First-principles data

moganite (silica), uniaxial ε_[001] = +2%, ε⊥ = 0 by HSE06@PBE → theoretical band gap 7.7 eV [lab value: unstrained SiO2 (phase not stated): band gap 9.0 eV (indirect)]
monoclinic hafnium zirconium titanium nitride Hf3Zr2TiN6 (C2/m), uniaxial strain ε = +3.6% along [001] by PBE → theoretical band gap 0.0 eV
monoclinic Pt4 Se7 Te1 (Cm) by LDA → theoretical band gap 0.0 eV
tetragonal Ge2 O6 Sn1 Ti1 (P4/mmm) by HSE06 → theoretical band gap 2.7 eV
monoclinic intermetallic Ni3Cu3Sn2 (Pm) by rSCAN → theoretical band gap 0.0 eV
h-boron nitride by GW (G0W0@PBE) → theoretical band gap 4.9 eV [lab value: band gap 6.5 eV (hexagonal, approximate value)]
hexagonal barium nickel lead silicide BaNi4PbSi2 (P-6m2), lattice fixed to that of CaNi4PbSi2 by PBE → theoretical band gap 0.0 eV
Pb2TiHfO6 (Pmm2), -3% biaxial strain in the (001) plane by r²SCAN0 → theoretical band gap 4.5 eV
trigonal potassium silver bromide KAgBr2 (P-3m1) by GW (G0W0@PBE) → theoretical band gap 3.9 eV
monoclinic In2 S1 Se1 (P21/m) by HSE06@PBE → theoretical band gap 1.3 eV
trigonal titanium tantalum niobium nitride TiTaNb2N4 (P3m1), lattice fixed to that of ZrTaNb2N4 by r²SCAN → theoretical band gap 0.0 eV
GeSi9 (R3m) by AM05 → theoretical band gap 0.5 eV